Relaxed structures from a DFT study of the recoil ejection of SiCl from the surface of Si(100)-(2×1), with one Cl on each dimer atom

They can include metastable forms, forms that only their symmetry keeps from distorting, and reference structures, such as a clean host or a free molecule. Many lattices were held, and may come from another functional. Learned potentials proposed many of the starting structures, and made any amorphous part.

A slab (8 Cl, 16 H and 56 Si atoms), relaxed in PBEsol with the first 32 atoms held:
80
Lattice="10.8715 0 0 0 10.8715 0 0 0 24.9" pbc="T T F"
H 0.805 0.805 2.004
H 6.24 0.804 2
H 1.913 1.913 2.004
H 7.35 1.914 2
H 3.523 3.523 2.004
H 8.958 3.522 2
H 4.63 4.63 2.004
H 10.068 4.632 2
H 0.804 6.24 2
H 6.241 6.241 2.004
H 1.914 7.35 2
H 7.348 7.348 2.004
H 3.522 8.958 2
H 8.959 8.959 2.004
H 4.632 10.068 2
H 10.066 10.066 2.004
Si 0 0 2.927
Si 5.436 0 2.927
Si 2.718 2.718 2.927
Si 8.154 2.718 2.927
Si 0 5.436 2.927
Si 5.436 5.436 2.927
Si 2.718 8.154 2.927
Si 8.154 8.154 2.927
Si 4.077 1.359 4.286
Si 9.513 1.359 4.286
Si 1.359 4.077 4.286
Si 6.795 4.077 4.286
Si 4.077 6.795 4.286
Si 9.513 6.795 4.286
Si 1.359 9.513 4.286
Si 6.795 9.513 4.286
Si 8.131 0.022 5.643
Si 5.458 2.695 5.643
Si 10.849 2.74 5.643
Si 8.176 5.414 5.643
Si 2.695 5.458 5.643
Si 0.022 8.131 5.643
Si 5.414 8.176 5.643
Si 2.74 10.85 5.643
Si 1.359 1.359 6.923
Si 4.076 4.077 6.922
Si 6.795 6.795 6.922
Si 9.512 9.513 6.922
Si 6.795 1.359 7.078
Si 9.513 4.077 7.078
Si 1.359 6.795 7.078
Si 4.077 9.513 7.078
Si 0 0 8.246
Si 2.718 2.718 8.246
Si 5.436 5.436 8.246
Si 8.154 8.154 8.245
Si 5.436 0 8.475
Si 8.154 2.718 8.473
Si 0 5.436 8.475
Si 2.718 8.153 8.473
Si 9.578 1.294 9.726
Si 4.012 1.424 9.725
Si 1.424 4.012 9.726
Si 6.729 4.142 9.725
Si 4.142 6.729 9.726
Si 9.447 6.86 9.724
Si 6.86 9.447 9.726
Si 1.294 9.578 9.725
Si 2.213 0.504 10.936
Si 0.505 2.213 10.937
Si 4.932 3.222 10.936
Si 3.223 4.931 10.936
Si 7.649 5.94 10.936
Si 5.941 7.648 10.937
Si 10.367 8.658 10.936
Si 8.659 10.367 10.936
Cl 2.713 0.004 12.875
Cl 0.008 2.711 12.877
Cl 5.432 2.722 12.875
Cl 2.724 5.429 12.876
Cl 8.149 5.441 12.875
Cl 5.442 8.146 12.877
Cl 10.867 8.158 12.874
Cl 8.159 10.867 12.875

A slab (8 Cl, 16 H and 56 Si atoms), relaxed in RPBE with the first 32 atoms held:
80
Lattice="10.8715 0 0 0 10.8715 0 0 0 24.9" pbc="T T F"
H 0.805 0.805 2.004
H 6.24 0.804 2
H 1.913 1.913 2.004
H 7.35 1.914 2
H 3.523 3.523 2.004
H 8.958 3.522 2
H 4.63 4.63 2.004
H 10.068 4.632 2
H 0.804 6.24 2
H 6.241 6.241 2.004
H 1.914 7.35 2
H 7.348 7.348 2.004
H 3.522 8.958 2
H 8.959 8.959 2.004
H 4.632 10.068 2
H 10.066 10.066 2.004
Si 0 0 2.927
Si 5.436 0 2.927
Si 2.718 2.718 2.927
Si 8.154 2.718 2.927
Si 0 5.436 2.927
Si 5.436 5.436 2.927
Si 2.718 8.154 2.927
Si 8.154 8.154 2.927
Si 4.077 1.359 4.286
Si 9.513 1.359 4.286
Si 1.359 4.077 4.286
Si 6.795 4.077 4.286
Si 4.077 6.795 4.286
Si 9.513 6.795 4.286
Si 1.359 9.513 4.286
Si 6.795 9.513 4.286
Si 8.136 0.018 5.668
Si 5.454 2.7 5.668
Si 10.853 2.736 5.668
Si 8.172 5.417 5.669
Si 2.7 5.454 5.668
Si 0.019 8.135 5.669
Si 5.418 8.172 5.669
Si 2.736 10.853 5.668
Si 1.358 1.358 6.981
Si 4.078 4.078 6.981
Si 6.794 6.794 6.981
Si 9.514 9.513 6.981
Si 6.795 1.359 7.12
Si 9.513 4.077 7.121
Si 1.359 6.794 7.12
Si 4.077 9.512 7.12
Si 0 0 8.33
Si 2.718 2.717 8.327
Si 5.436 5.436 8.33
Si 8.154 8.153 8.328
Si 5.436 0 8.542
Si 8.154 2.717 8.54
Si 0 5.436 8.542
Si 2.718 8.153 8.54
Si 9.575 1.296 9.822
Si 4.014 1.423 9.822
Si 1.423 4.012 9.821
Si 6.733 4.139 9.822
Si 4.139 6.732 9.822
Si 9.449 6.858 9.822
Si 6.859 9.448 9.821
Si 1.297 9.575 9.822
Si 2.219 0.499 11.058
Si 0.499 2.218 11.058
Si 4.937 3.218 11.058
Si 3.217 4.937 11.058
Si 7.654 5.934 11.059
Si 5.935 7.653 11.058
Si 10.373 8.653 11.059
Si 8.653 10.372 11.058
Cl 8.149 0.003 13.01
Cl 5.44 2.712 13.01
Cl 10.867 2.723 13.01
Cl 2.713 5.44 13.01
Cl 8.16 5.43 13.01
Cl 0.005 8.148 13.011
Cl 5.431 8.159 13.01
Cl 2.724 10.866 13.01
